ωB97X-D3(BJ) predicts that gaseous AsMe2(NEtMe)⁺ (doublet, cation of: (ethylmethylamino)dimethylarsine) has a As-C distance (center to ligand) of 1.929 Å, a As-N distance of 1.818 Å, a C-As-C angle of 104 degrees and a C-As-N angle of 103 degrees.